First-principles data

DFT (r2SCAN) predicts that a complex of a F interstitial and a F dopant on a C site (F_i–F_C) in 4H-SiC (C(k) site, total magnetization 0 μ_B (q = +2) and 1 μ_B (q = +1)) (remark: such energies were too low in their lab check) has an E_em for electron capture at q = +2 (vertical, if radiative) of 0.61 eV, an optical ionization energy (vertical) for electron detrapping from charge +1 of 0.94 eV, a vertical emission energy for radiative capture of a hole by the defect in charge state +1 of 1.67 eV and a vertical photoionisation energy for hole release from charge state +2 of 1.99 eV.